Task: estimate the DFT (r2SCAN) result for CaPtTeO$_6$ (P312).
Answer: highest phonon frequency 696 cm-1, highest longitudinal phonon frequency at gamma 692 cm-1, mean phonon frequency 394 cm-1, Debye temperature of the mean phonon frequency 755 K, widest phonon gap 130 cm-1 and zero point energy 73.2 meV/atom

Task: estimate the DFT (r2SCAN) result for PrEr$_3$S$_6$ (P2$_1$/m) (at 600 K).
Answer: frequency below which heat is carried in 100 nm grains (50%) 54 cm-1 and frequency below which heat is carried in 100 nm grains (90%) 111 cm-1

Task: estimate the r²SCAN with spin–orbit coupling result for holes in K$_2$CuP (Cmcm) (remark: The undoped crystal's own electrons and holes change the coefficient by 10 μV/K or more up to 10¹⁸ per cm³ at 900 K, and the second set's often at heavier doping and lower temperature too. Those values hang on the gap, and on giving electrons and holes the same relaxation time. r2SCAN usually makes a gap too narrow. HSE06 gives these bands a gap of 1.88 eV).
Answer: Seebeck coefficient at 300 K (doping 1e+18 per cm³) 651 μV/K, Seebeck coefficient at 300 K (doping 1e+19 per cm³) 454 μV/K, Seebeck coefficient at 300 K (doping 1e+20 per cm³) 268 μV/K and Seebeck coefficient at 300 K (doping 1e+21 per cm³) 121 μV/K

Task: estimate the hybrid DFT (HSE06) result for RbYO$_2$ (R$\bar{3}$m).
Answer: electronic permittivity 3.30, refractive index 1.82, birefringence 0.082, reflectance below the gap 0.084 and electronic polarisability 7.09 Å³ per formula unit